First-principles data

Zn2SSe (space group P3m1), neutral Zn vacancy (site 1 of 6), 36-atom cell / PBEsol (remark: doubtful) / net spin magnetic moment per cell 0.319 Bohr magnetons / largest on-site spin moment 0.038 Bohr magnetons
MoSSe (space group P-6m2), neutral Mo vacancy (next to 6 S), 24-atom cell / PBE+D3(BJ) (remark: doubtful: the moment doesn't fit the electron count, so bands are partly filled on this k-mesh) / net spin magnetic moment per cell 1.807 Bohr magnetons / largest on-site spin moment 0.259 Bohr magnetons
ordered Sn0.25Si0.75C (space group P3m1), Bi on the Sn site, substitution level 1/4 / PBE+D3 (remark: doubtful) / net spin magnetic moment per cell 0.422 Bohr magnetons / largest on-site spin moment 0.066 Bohr magnetons
MgZnO2 (space group R3m), N substituting for O (next to 3 Mg and 1 Zn), under +3% of biaxial strain in the (0001) plane ({111} on the underlying cubic axes), 1 in 14 / PBEsol / net spin magnetic moment per cell 1 Bohr magnetons / largest on-site spin moment 0.634 Bohr magnetons